Simulation summary

| Formula | System | Method | Remark | log10(R_W(110)/R_Si3N4) for uptake at 350 °C |
|---|---|---|---|---|
| bare W(110) versus amorphous Si3N4 with 4.3 NH2 and 4.3 NH per nm² | initial uptake of HfCl4 after the inhibitor acetylacetone (enol) (100 Pa; a layer with a one-molecule gap in each cell wherever it stays), precursor at 10 Pa | transition-state theory on optB88-vdW//r2SCAN+rVV10 (no better than guessing on published processes) | r2SCAN+rVV10 missed its lab check on sticking probabilities; first steps on ideal surfaces, not a film's selectivity; one patch of a glass that a learned potential made; the slab has a lower form; this approach missed its lab check on selectivity; uptake on Si3N4 may be too high; uptake on W(110) may be too high | 6.5 |